DFT results

Sc4FeBi in C2/c was studied in DFT-r2SCAN, where its avg. Bader vol. (Sc) equals 15.9 Å3, its avg. Bader vol. (Fe) equals 28.8 Å3 and its avg. Bader vol. (Bi) equals 44.1 Å3.